Calculated properties

| compound | space group | case | method | remark | result |
|---|---|---|---|---|---|
| lattice diffusion of C in Rh | - | - | PBEsol | the same calculation in r2SCAN missed its lab check | activation energy including any defect formation 1.82 eV |
| bare Si(100), with buckled dimers (p(2×2)) | - | C atom (bonded to 3 H and Si; one of 3 alike) of intact adsorbed SiMe3Cl, coverage 0.85 per nm² | HSE06 ΔSCF on r2SCAN+rVV10 geometries | not checked against measurements; at best metastable, as a reacted form is lower | core-level C 1s binding-energy shift (relative to C bonded to 3 H and Si in gaseous SiMe3Cl) -0.30 eV |
| an isolated pair of neutral Si and Hg atoms | - | lowest electronic state found, relative to the separate atoms | scalar-relativistic LDA | not checked against measurements | interaction energy (0.25 Å apart) 10407.7 eV; interaction energy (0.3 Å apart) 6671.5 eV; interaction energy (0.35 Å apart) 4492.2 eV; interaction energy (0.4 Å apart) 3130.6 eV; interaction energy (0.45 Å apart) 2227.2 eV; interaction energy (0.5 Å apart) 1613.8 eV |
| interstitial O in amorphous Ga-Zn oxide (Ga:Zn = 1:5) | - | mean over 3 sites with 2 Ga + 1 Zn around the defect's anion, Fermi level at the conduction band minimum, against ½O2 | HSE06 | a learned potential made the glass; not checked against measurements, and a related check on crystals missed | formation energy (charge -2) -1.40 eV |
| beta-Si3N4 | P63/m | nitrogen-on-silicon antisite, charge -1, C1 symmetry, local vibrational mode: the 2nd highest of 2 found about its light atoms, mostly of atoms other than the defect's N, in a phonon gap | PBEsol at r2SCAN's lattice | its lab check passed, but had no case like this; the defect has a further local mode, which wasn't calculated | harmonic wavenumber 789 cm-1 |
| hydroxylated m-HfO2(001) with 7.6 bridging OH/nm² | - | band of the symmetric C-H stretch of CH3 bonded to Si (3 modes per cell) at the reacting site after the step O-H* + SiMe3(NMe2) → O-SiMe3* + HNMe2, computational cell 1.1 nm² in area | r2SCAN+rVV10 | not checked against measurements; the product may have lower forms | infrared intensity (per cell, field normal to the surface) 1.3 km/mol |
| 4H-SiC | P63mc | Ge on Si's site next to a vacancy of C, 4H polytype, charge +1, spin 1/2, on the hexagonal site of Si and the quasi-cubic site of C, about Cs symmetry, nucleus: Ge with 3 C at 1.95 to 2.01 Å, part of the defect, 3.12 Å from the atom with the most spin | DD-PBE0 on HSE06 geometries | - | quadrupole coupling eQVzz/h of ⁷³Ge -43.3 MHz; net spin on the atom (in its Voronoi cell) 0.141 electrons |
| IrI3 on Al/Ir-terminated IrAl(110) | - | - | rev-vdW-DF2 | this method missed its lab check on binding energies; some starts fell apart, so it may be short-lived | harmonic free energy of adsorption at 10 Pa (200 °C) -4.38 eV; harmonic free energy of adsorption at 10 Pa (300 °C) -4.07 eV; harmonic free energy of adsorption at 10 Pa (400 °C) -3.77 eV |
| a free-standing (100) film of 5 cation layers cut from monoclinic (P21/c) Hf0.5Zr0.5O2 | - | Hf and Zr in alternate planes, bare | one-shot HSE06 on r2SCAN+rVV10 orbitals and geometries | not checked against measurements; the k-mesh can miss a band edge | electron affinity (from the bulk band edge, face with the higher vacuum level) 3.12 eV; electron affinity (from the bulk band edge, face with the lower vacuum level) 2.89 eV |
| amorphous oxide with a metal composition of In:Ga:Zn = 10:1:1 | - | In atom (neighbours O at 2.06, 2.08, 2.09, 2.09 and 2.38 Å; nearest metal In at 3.11 Å; 2.36 Å from the defect) at an O vacancy (charge +2; the missing O was bonded to 4 In; nearest metals In at 2.1 Å, In at 2.4 Å, In at 2.6 Å, In at 2.6 Å and Zn at 3.4 Å) | HSE06 on r2SCAN geometries | such values missed their lab check, which had only other elements; a learned potential made the glass | quadrupole coupling C_Q of ¹¹⁵In 138 MHz; field-gradient asymmetry η 0.51 |
| free-standing 2H-MoTe2 monolayer with Ge at the Te site | - | - | r2SCAN+rVV10 + SOC | such values missed their lab check | transition level above valence band (0/-1) 0.90 eV; transition level below conduction band (0/-1) 0.14 eV; transition level relative to the vacuum level (0/-1) -4.04 eV; transition level above valence band (-1/-2) 1.55 eV; transition level below conduction band (-1/-2) -0.51 eV; transition level relative to the vacuum level (-1/-2) -3.40 eV |
| *MoBr3 → *MoBr2 + *Br over Mo(111) | - | - | harmonic transition-state theory on r2SCAN+rVV10//rev-vdW-DF2 | the same calculation in rev-vdW-DF2 missed its lab check on barriers; the saddle is mainly another motion than the bond's breaking | log10 of the forward rate constant in s⁻¹ (200 °C) 10.9; log10 of the forward rate constant in s⁻¹ (300 °C) 11.1; log10 of the forward rate constant in s⁻¹ (400 °C) 11.3; log10 of the backward rate constant in s⁻¹ (300 °C, per site at unit coverages) 9.7 |
| dissociative ionization of gas-phase MoF4(NH2) by electron impact to give MoF3(NH2)⁺ + F + 2e⁻ | - | - | CCSD(T)//ωB97X-D3(BJ) | not checked against measurements; some of this molecule's thresholds have a large triples correction | thermochemical threshold energy at 0 K 12.79 eV |
| polar orthorhombic (Pca21) ZrO2 with Be on 9.38% of the cation sites and compensating vacancies on 4.69% of the O sites | - | stress-free, one quasi-random Zr29Be3O61 cell, single domain, axis 1 the long one and 3 along the polarization as counted from fluorite | r2SCAN+rVV10 | a more distorted form of the stress-free polar phase is lower | clamped-ion piezoelectric constant e33 0.43 C/m²; internal-strain part of the piezoelectric constant e33 -0.47 C/m²; clamped-ion elastic constant C33 413 GPa |
| AlN glass | - | reaction Al-N + H2O → Al-OH + H-N of one molecule with one Al-N bond, for one representative 1.87 Å Al–N bond, attacked Al coordinated by 4 N, leaving N by 3 Al, at 110° and 114° to the breaking bond | r2SCAN+rVV10 | a learned potential made the glass; other bonds change too; the molecule falls apart with no barrier; the attacked bond doesn't fully break | zero-point correction to the reaction energy (from the free gas and the empty glass) 0.14 eV |
| rock-salt TiC | Fm-3m | - | PBEsol + Boltzmann transport with electron-phonon scattering | the same calculation in r2SCAN missed its lab check | phonon-limited resistivity at 295 K 12.1 μΩ cm; electron mean free path at 295 K, as ρλ over the phonon-limited resistivity 19.2 nm |
| bare, unpassivated (100) TiN | - | O atom (bonded to C, and to Ti of the surface) of intact adsorbed CF3COOH, at a coverage of 0.86/nm² | PBEsol ΔSCF on r2SCAN+rVV10 geometries | its lab check passed, but had no case like this; at best metastable, as a reacted form is lower | core-level O 1s binding energy (from the Fermi level, calibrated to one measured line) 531.67 eV |
| aqueous cleavage of the Si-N bond of Si(OSi(OH)3)(OH)2-NHSiH3 (a cluster model of nitride with silica on it) by F⁻ | - | 3 added explicit waters, c(etchant) = 1 mol/L, along the associative path | ωB97M-V/SMD//B3LYP-D4 | this method missed its lab check | electronic energy of the reactant complex relative to the separated reactants -80.8 kJ/mol; electronic energy of the first transition state relative to the separated reactants (Si-F forms) -62.6 kJ/mol; electronic energy of the first intermediate relative to the separated reactants (adduct) -80.4 kJ/mol; electronic energy of the second transition state relative to the separated reactants (2 H transfers) -32.9 kJ/mol; electronic energy of the second intermediate relative to the separated reactants (adduct) -71.1 kJ/mol; electronic energy of the third transition state relative to the separated reactants (Si-N breaks) -59.0 kJ/mol |
| first transition state for Ge-Si bond cleavage by F⁻ in the SiGe cluster model GeH(OH)2-SiH3 in water | - | 3 further explicit waters, etchant at 1 mol/L, associative path; at this point: Ge-F forms | ωB97M-V/SMD//B3LYP-D4 | - | Ge-Si Wiberg bond order (bond to the leaving group) 0.94; intrinsic atomic orbital charge on the central Ge 1.02 e; intrinsic atomic orbital charge on the leaving Si 0.40 e; Ge-F Wiberg bond order (forming bond) 0.11 |
| clean (111) surface of copper | - | reaction nPrCOOH → C4H7O2* + H* (by O-H scission; nPrCOOH = butanoic acid), 0.88 nm² supercell, gas pressure 10 Pa | transition-state theory on rev-vdW-DF2//r2SCAN+rVV10 | this method missed its lab check on sticking probabilities; assumes that the H is carried off | log10 of the net rate per site in s⁻¹, ignoring competing reactions (150 °C) 0.0; log10 of the net rate per site in s⁻¹, ignoring competing reactions (250 °C) 0.0; log10 of the net rate per site in s⁻¹, ignoring competing reactions (350 °C) 0.1; log10 of the net rate per site in s⁻¹, ignoring competing reactions (450 °C) 0.1 |
| gaseous TiEtCl⁺ | - | doublet, cation of: chloro(ethyl)titanium | ωB97X-D3(BJ) | - | Ti-C distance (center to ligand) 1.992 Å; Ti-Cl distance 2.161 Å; C-Ti-Cl angle 119 degrees |
| the gas-phase silylation SiF4 + Si2H6 → SiH3SiF3 + SiH3F | - | - | CCSD(T)//ωB97X-D3(BJ) | not checked against measurements | activation enthalpy at 298 K (from separated reactants, singlet path) 257.6 kJ/mol |
| amorphous SiO2 with 4.1×10¹⁴ OH/cm² | - | reaction O-H* + Ru(acac)3 → O-Ru(acac)2* + Hacac (Ru(acac)3 = tris(acetylacetonato)ruthenium) at a full inhibitor layer of (dimethylamino)trimethylsilane (bound by SiMe3(NMe2) + H* → SiC3H9* + C2H7N; 2.8 per nm²), less one molecule per cell,, 1.45 nm² of surface per supercell | optB88-vdW//r2SCAN+rVV10 | not checked against measurements; one patch of a glass that a learned potential made; the slab has a lower form | reaction energy (from the separated reactants to the adsorbed products) -0.32 eV; reaction energy (from the separated reactants to the separated products) 0.28 eV |
| ZB GaAs | - | boron substituting for arsenic, charge state -2 | r2SCAN | such values missed their lab check; one k-point can split like atoms by about 0.3 eV | initial-state As 3d binding-energy shift from the perfect crystal (mean over 12 atoms 3.9 Å from the defect's centre) -0.55 eV |